First-principles data

amorphous In-Ga-Zn oxide (In:Ga:Zn = 1:3:6), O atom (bonded to 2 Ga and 1 Zn; to 2 Ga and 2 Zn without the defect; 3.23 Å from the defect) at an O vacancy (charge +2; the missing O was bonded to 2 Ga and 2 Zn; nearest metals Zn at 2.1 Å, Ga at 2.5 Å, Zn at 2.5 Å, Ga at 3.3 Å and Ga at 3.3 Å) | DFT (r2SCAN) (remark: such values missed their lab check; a learned potential made the glass; includes a lasting rearrangement of the glass) | C_Q (e²qQ/h) of ¹⁷O 5.21 MHz | quadrupolar asymmetry 0.41
wurtzite GaN (space group P63mc), Fe on Ga's site next to O on N's site, charge +1, spin 5/2, about Cs symmetry, nucleus: Ga with 4 N at 1.94 to 1.95 Å, 3.2 Å from the atom with the most spin, mean of 2 alike | DD-PBE0 on HSE06 geometries (remark: the isotropic part lacks core polarization) | isotropic hyperfine parameter a(⁶⁹Ga) 7.21 MHz | b(⁶⁹Ga) (axial hf term, A∥ = a + 2b) 1.23 MHz
Mo₃Al (space group #223), substitutional Mn impurity at the Mo site | PBEsol on r2SCAN geometries (remark: not checked against measurements) | dissolution energy of Mn with elemental bulk Mn and Mo as reference states 0.61 eV
step NH₃* → NH₂* + H* on N-precovered CsCl-type RuSi(110) (Ru/Si termination, 6.2 N nm⁻²), in-plane cell area 0.97 nm² | harmonic transition-state theory on rev-vdW-DF2 (remark: this method missed its lab check on clean surfaces' barriers; the surface itself rearranges) | log10 kf(200 °C) in s⁻¹ 0.2 | log10 kf(300 °C) in s⁻¹ 2.4 | log10 kf(400 °C) in s⁻¹ 4.1